Simulation summary

HSE06@PBE predicts that Cd6SeSTe4 (space group P3) has a theoretical minimum direct band gap of 1.090 eV.
PBE+D3(BJ) predicts that GaInSSe (space group Pm) (+0.75% [100] uniaxial strain) has a theoretical minimum direct band gap of 0.652 eV.
GW (G0W0@PBE) gives cubic TiSrO3 (+0.8% [110] uniaxial strain) a theoretical minimum direct band gap of 3.623 eV. When unstrained TiSrO3 (cubic perovskite, Pm-3m) is measured, the smallest direct gap is 3.75 eV.
HSE06 predicts that Zr2HfSiO8 (space group Pm) has a theoretical minimum direct band gap of 4.472 eV.
GW (G0W0@PBE) predicts that NaCl-type LiI (-1% (001) biaxial strain) has a theoretical minimum direct band gap of 6.164 eV. In experiments on unstrained LiI (Fm-3m), the band gap is 5.9 eV.
HSE06@PBE predicts that SnSi5C6 (space group P3m1) (+2.4% biaxial strain in the (0001) plane) has a theoretical minimum direct band gap of 3.590 eV.
HSE06@PBE predicts that AlGaAsSb (space group P3m1) ((0001) in-plane biaxial strain of +2%, no out-of-plane cell relaxation) has a theoretical minimum direct band gap of 0.685 eV.
HSE06@PBE predicts that Bi6Te5Se (space group P3m1) (+1% [1-100] uniaxial strain) (remark: doubtful: the k-points may have missed a band edge, or a crossing of bands) has a theoretical minimum direct band gap of 0.165 eV.